| crystal | case | functional | remark | result |
|---|---|---|---|---|
| the reaction ScCl* → Sc* + Cl* on Al/Sc-terminated Al3Sc(111) precovered with 13.8 Al per nm² | 1.16 nm² cell | r²SCAN+rVV10//rev-vdW-DF2 | the same calculation in rev-vdW-DF2 missed its lab check on clean surfaces' barriers | energy barrier for the surface reaction from the adsorbed initial state 1.48 eV; activation energy of the reverse reaction from the separately adsorbed products 0.10 eV; change in apparent activation energy relative to the clean surface, both measured from the gas phase 0.88 eV |
| amorphous SiO2 surface with an OH density of 4.1 nm⁻² | reaction WF6 → WF5* + F* at a full inhibitor layer of bis(dimethylamino)dimethylsilane (bound by SiMe2(NMe2)2 + H* → SiC4H12N* + C2H7N; 2.1 per nm²), surface cell area 1.45 nm², p = 10 Pa | transition-state theory on optB88-vdW//r²SCAN+rVV10 | not checked against measurements; an unconfirmed saddle; one patch of a glass that a learned potential made; the slab has a lower form; with estimated vibrations | common logarithm of the forward reaction rate coefficient (per second, from the adsorbed state) at 400 °C -1.1 |
| reaction Co(iPr-dad)* → Co* + iPr-dad* on Al/Co-terminated CoAl(110) | iPr-dad: 1,4-diisopropyl-1,4-diazabutadiene | rev-vdW-DF2 | this method puts whole depositions too far uphill; the program warned about an electronic state | reaction energy relative to isolated adsorbed species, without coadsorbate interactions -0.46 eV |
| an isolated pair of neutral V and Pt atoms | lowest electronic state found, positive if the Pt end is positive | scalar-relativistic r²SCAN | - | μ(R = 0.3 Å) -0.01 D; μ(R = 0.35 Å) 0.52 D; μ(R = 0.4 Å) -1.64 D; μ(R = 0.45 Å) 1.52 D; μ(R = 0.5 Å) -1.36 D; μ(R = 0.6 Å) -3.60 D |
| reactant-side complex (gas-phase protolysis, AlF3 + N2H4 → Al(NH2NH)F2 + HF) | spin singlet | PBE0-D3(BJ)//ωB97X-D3(BJ) | not checked against measurements | H − H(separated reactants) at 298 K -171.2 kJ/mol |
| Cl substituting for Si at the coincidence interface of tetragonal WSi2(110) with Ta-terminated WC-type TaN(0001) | one solute atom per 0.71 nm², matched at 4:9 surface cells, rotated by 0.2°, TaN strained by 3.1% and 2.3% | DFT (r2SCAN) | not checked against measurements; an idealized interface, with no sites tried inside the TaN | lowest segregation energy, referenced to a substitutional site in bulk WSi2 (negative values favour segregation) -1.67 eV |
| a-MgSiO3 | reaction Si-O + H2O → Si-OH + H-O of one molecule with one Si-O bond, at one 1.62 Å bond picked as typical, with the attacked Si bonded to 4 O, and the leaving O to 1 Si and 2 Mg at angles of 98° and 130° to the bond, with the molecule beside it, before it reacts | r²SCAN+rVV10 | a learned potential made the glass; other bonds change too | Bader charge on Si at the site of attack 3.23 e; Bader charge q(O) of the leaving atom -1.62 e; Bader charge of the oxygen from the molecule -1.39 e; q_Bader(transferred H) 0.66 e |
| amorphous Ga-Zn oxide (Ga:Zn = 1:5) | O atom (bonded to 4 Zn; 2.88 Å from the defect) at an O vacancy holding one H (charge +1; as H on metal; the missing O was bonded to 2 Ga and 1 Zn; nearest metals Ga at 1.7 Å, Zn at 1.8 Å, Ga at 3.0 Å, Zn at 3.5 Å and Zn at 3.5 Å) | LAK on r²SCAN geometries | such values missed their lab check; a learned potential made the glass; includes a lasting rearrangement of the glass | ¹⁷O quadrupolar coupling constant C_Q 1.34 MHz |